When the aqueous equilibrium [AsO3(OH)]²⁻ ⇌ [AsO4]³⁻ + H⁺ is calculated with PBE0-D3(BJ)/SMD//B3LYP-D4 with 12 explicit outer waters (remark: the same calculation in ωB97M-V/SMD missed its lab check; the method's mean absolute error on like measurements is 2.2 log units), the acidity constant pK_a at 25 °C is 12.0. We ran LDA on r2SCAN+rVV10 geometries on a polar o-phase (Pca21) HfO$_{2}$ (110) film with 8 layers of metal ions and vacuum on both sides (biaxially strained by +1.5%, bare surfaces, polar axis [001]) (remark: not checked against measurements) and found that its surface energy (mean of both faces, relative to the equally strained crystal) is 1.79 J m-2, its E$_{rel}$ (ref. bulk m-phase, P21/c, at zero strain) is 616.0 meV per cation, its E$_{bulk}$(parent crystal, same strain) − E$_{bulk}$(monoclinic P21/c, unstrained) is 90.0 meV per cation and its magnitude of the vacuum-level offset between the two faces is 0.01 eV.